{"compound": "ScGeSbSe4", "space_group": "No. 160", "system": "neutral Vac_Se center (next to 3 Ge), 28-atom cell, from the pure elements", "method": "DFT-r2SCAN", "remark": "doubtful: it includes the strain energy of another functional's geometry", "formation enthalpy [eV]": 2.7}
{"compound": "SnPt3Se8", "space_group": "No. 12", "system": "neutral Vac_Se center (site 3 of 4), 24-atom cell, from the pure elements", "method": "DFT-HSE06", "remark": "doubtful: it includes the strain energy of another functional's geometry", "formation enthalpy [eV]": 2.1}
{"compound": "InGa3N2As2", "space_group": "No. 156", "system": "neutral Vac_As center (next to 1 Ga and 3 In), 32-atom cell, from the pure elements", "method": "r²SCAN+D4", "remark": "doubtful: it includes the strain energy of another functional's geometry", "formation enthalpy [eV]": -0.3}
{"compound": "Sr4PbSe5", "space_group": "No. 87", "system": "neutral Vac_Sr center, 30-atom cell, from the pure elements", "method": "DFT-r2SCAN", "formation enthalpy [eV]": 6.9}
{"compound": "Ba2YbB2O6Cl", "space_group": "P21/m", "system": "neutral B vacancy (site 1 of 2), 48-atom cell, from the pure elements", "method": "DFT-PBEsol", "formation enthalpy [eV]": 8.9}
{"compound": "AcBr2I", "space_group": "No. 63", "system": "neutral Vac_Br center, 24-atom cell, from the pure elements", "method": "r²SCAN+D3(BJ)", "formation enthalpy [eV]": 4.2}
{"compound": "MgV2Cl6", "space_group": "No. 12", "system": "neutral Va_V center, 27-atom cell, from the pure elements", "method": "MS1", "remark": "not the ground state; doubtful: it includes the strain energy of another functional's geometry", "formation enthalpy [eV]": 2.2}
{"compound": "BaLaAuTe3", "space_group": "No. 63", "system": "neutral La_Au center, 36-atom cell, from the pure elements", "method": "DFT-HSE06", "remark": "doubtful: it includes the strain energy of another functional's geometry", "formation enthalpy [eV]": 0.3}
{"compound": "LiCa2RuO6", "space_group": "No. 14", "system": "neutral Vac_Ca center, 40-atom cell, from the pure elements", "method": "DFT-PBEsol", "remark": "doubtful", "formation enthalpy [eV]": 7.9}
{"compound": "Cu7Zn2", "space_group": "P-62m", "system": "neutral Cu vacancy (11-fold site), 27-atom cell, Zn-rich", "method": "DFT-HSE06", "remark": "doubtful: it includes the strain energy of another functional's geometry", "formation enthalpy [eV]": 0.7}
{"compound": "LaPtNiAl", "space_group": "No. 160", "system": "neutral Ni_i center, 32-atom cell, from the pure elements", "method": "vdW-DF2", "remark": "doubtful: it includes the strain energy of another functional's geometry", "formation enthalpy [eV]": 0.8}
{"compound": "In2Al2AsSb3", "space_group": "No. 8", "system": "neutral As_Al center (site 2 of 4), 48-atom cell, from the pure elements", "method": "DFT-r2SCAN", "formation enthalpy [eV]": 1.7}
{"compound": "Au5AgGa", "space_group": "No. 123", "system": "neutral Vac_Ag center, 28-atom cell, from the pure elements", "method": "DFT-PBEsol", "formation enthalpy [eV]": 0.7}
{"compound": "K4Ag2SbBi", "space_group": "No. 38", "system": "neutral Vac_Ag center, 32-atom cell, from the pure elements", "method": "r²SCAN+D3(BJ)", "remark": "doubtful", "formation enthalpy [eV]": 0.9}
{"compound": "Mn2SnS6", "space_group": "No. 12", "system": "neutral Vac_S center (next to 1 Mn and 2 Sn), 27-atom cell, from the pure elements", "method": "rVV10", "formation enthalpy [eV]": 1.2}
{"compound": "YScN2", "space_group": "No. 47", "system": "neutral Vac_Sc center (site 2 of 2), 24-atom cell, from the pure elements", "method": "DFT (LDA)", "remark": "doubtful: it includes the strain energy of another functional's geometry", "formation enthalpy [eV]": 10.4}